Calculated properties

Formula	Space group	Case	Theory	Remark	Result	measured
Zr6Ru2Li3Zn	I4mm	-	r²SCAN	-	density of states within about 0.4 eV of the Fermi level 0.849 states/eV per atom; shear modulus (Hill average) 39.19 GPa; Young's modulus (Hill average) 103.0 GPa; energy of mixing from Zr3RuZn2 and Zr3RuLi2 in the P4/mmm structure -18.53 meV/atom; Poisson's ratio (Hill average) 0.314; longitudinal speed of sound in a polycrystal 4.760 km/s	-
calcium scandium bismuth oxide Ca$_{2}$ScBiO$_{6}$	P2$_{1}$/c, No. 14	$\mathrm{Sn_{Bi}}$ defect, substitution level 1/4	HISS	-	theoretical widest gap near the Fermi level 3.631 eV; theoretical gap between filled and empty levels 0.315 eV; net spin moment of the cell 1 μB; largest spin moment on one atom 0.305 μB	-
intermetallic SrAu$_{2}$Zn$_{2}$	I4/mmm, No. 139	-	PBEsol	-	density of states within about 0.2 eV of the Fermi level 0.413 states/eV per atom	-
intermetallic Mg$_{8}$FePt$_{11}$Pd$_{8}$	Cm, No. 8	-	PBEsol+DMFT	-	largest lasting moment of a d shell in the paramagnet 2.795 μB; largest instantaneous moment of a d shell 2.925 μB	-
K$_{3}$CuC$_{4}$N$_{4}$	R3c, No. 161	neutral $\mathrm{N_{C}}$ defect (3-fold site), 24-atom cell, μ$_{i}$ = μ$_{i}$(pure element)	MS0	doubtful: it includes the strain energy of another functional's geometry	formation energy 1.04 eV	-
niobium iridium silicide Nb$_{2}$IrSi$_{2}$	P4/mbm, No. 127	(100)-oriented surface, 9.2 Å thin film	r²SCAN	-	surface energy 2.43 J/m²	-
intermetallic Mn$_{2}$CoNi (100) surface	I$\bar{4}$m2, No. 119	5.2 Å thin film	HSE06	doubtful: it includes the strain energy of another functional's geometry	surface energy 1.69 J/m²	-
intermetallic W$_{2}$RuPt (100) surface	I4/mmm, No. 139	7.8 Å thin film	HSE06	doubtful	density of states within about 0.2 eV of the Fermi level 0.634 states/eV per atom	-
Y6Sc4Al2PN11	P1	-	r²SCAN	-	lattice constant a 6.612 Å; lattice constant b 6.629 Å; lattice constant c 7.751 Å	-
barium tantalum tin oxide Ba$_{3}$TaSn$_{2}$O$_{9}$	P2/m, No. 10	neutral $\mathrm{V_{O}}$ defect (site 1 of 4), 30-site supercell	PBEsol	-	density of states within about 0.4 eV of the Fermi level 0.001 states/eV per atom	-
intermetallic Fe$_{6}$IrPtAl$_{8}$	I4/mmm, No. 139	-	PBEsol	-	density 8.072 g/cm³; mean distance to the nearest neighbour 2.483 Å; lattice constant a 5.788 Å; lattice constant c 11.52 Å; mean distance from Pt to its 8 nearest neighbours 2.560 Å; mean distance from Ir to its 8 nearest neighbours 2.525 Å	-
weberite-type Na$_{2}$Te$_{2}$O$_{7}$	-	$\mathrm{N_{O}}$ defect (3-fold site), substitution level 1/28	r²SCAN+D3(BJ)-ATM	-	net spin moment of the cell 1 μB; largest spin moment on one atom 0.688 μB	-
intermetallic NiAgCu$_{2}$ (100) surface	I4/mmm, No. 139	7.5 Å thin film	PBEsol	doubtful	density of states within about 0.2 eV of the Fermi level 0.633 states/eV per atom	-
intermetallic Mn$_{3}$Fe$_{2}$Co$_{2}$	R$\bar{3}$m, No. 166	-	MEAM (force field)	-	volume 11.8 Å³ per atom	-
In3Al2Sb5	R3m	(11-20) surface, 9.0 Å film	HSE06	-	ionization potential 5.08 eV	-
La6PtZn5	C2/m	neutral Zn interstitial, 36-atom cell, from the pure elements	HSE06	doubtful: it includes the strain energy of another functional's geometry	formation energy 0.83 eV	-
MgCdHg$_{8}$S$_{8}$Se$_{2}$	C2, No. 5	-	PBEsol+D3	doubtful: it includes the strain energy of another functional's geometry	formation energy -0.52 eV per atom	-
lanthanum palladium silver germanide La$_{2}$PdAgGe$_{2}$	P$\bar{6}$m2, No. 187	(11$\bar{2}$0)-oriented surface, 11.0 Å thin film	HSE06	-	work function 3.89 eV	-
CuBSSe	I212121	-	r²SCAN+D4	-	theoretical widest gap near the Fermi level 1.825 eV; theoretical gap between filled and empty levels 1.825 eV	-
intermetallic Ba$_{2}$ScPd$_{4}$Sn$_{3}$	P$\bar{4}$m2, No. 115	neutral $\mathrm{Sc_{Pd}}$ defect (site 3 of 3), 30-site supercell	mTASK	-	density of states within about 0.4 eV of the Fermi level 0.503 states/eV per atom	-
potassium zirconium telluride KZrTe$_{2}$	-	slab cut parallel to the (11$\bar{2}$0) plane, film thickness ~8 Å, plane indexed on the ordered lattice	HSEsol	-	work function 3.44 eV	-
zirconium titanate	Pmma, No. 51	-	rigid-ion Morse (force field)	-	volume 11.8 Å³ per atom	-
molybdenum(III) bromide	Pmmn, No. 59	neutral $\mathrm{Cu_{i}}$ defect, 32-atom host supercell, Br-rich regime	PET-OMat-S (machine-learned potential)	doubtful: it includes the strain energy of another functional's geometry	formation energy 1.25 eV	-
Cu2HfSe2S	P21/m	-	B1WC	-	theoretical band gap 1.28 eV	-
ThCr2Si2-type BaRu$_{2}$As$_{2}$ (101) surface	-	11.8 Å thin film	r²SCAN	-	density of states within about 0.2 eV of the Fermi level 0.568 states/eV per atom	-
NaLiO2	P-6m2	-	r²SCAN	-	theoretical band gap 2.19 eV	-
Ta7Mo	C2/m	Hf substituting for Ta (next to 8 Ta), 1 in 28	PBEsol	-	substitution energy 0.42 eV	-
SnSi$_{3}$CGe$_{3}$ (010) surface	Amm2, No. 38	16.5 Å thin film	PBEsol	-	work function 4.62 eV	-
intermetallic Mo$_{4}$MgAl$_{19}$	C2, No. 5	two solute atoms far from each other	PBEsol	-	density of states within about 0.4 eV of the Fermi level 0.242 states/eV per atom; interaction energy of the pair (negative for attraction) 0.096 eV	-
intermetallic TiNbMnRu (110) surface	F$\bar{4}$3m, No. 216	8.6 Å thin film	PBEsol	-	density of states within about 0.2 eV of the Fermi level 0.871 states/eV per atom	-
scandium titanium manganese phosphide Sc$_{2}$Ti$_{3}$Mn$_{3}$P$_{4}$	Pmm2, No. 25	-	r²SCAN	doubtful	lattice constant a 3.625 Å; lattice constant b 3.656 Å; lattice constant c 13.61 Å; density 4.808 g/cm³; mean distance to the nearest neighbour 2.559 Å; mean distance from Mn to its 5 nearest neighbours 2.579 Å	-
β-Na₂ThF₆	-	-	HSE06	-	lattice constant a 6.015 Å; lattice constant c 3.841 Å	a = 5.99, c = 3.81 Å (β2, hexagonal)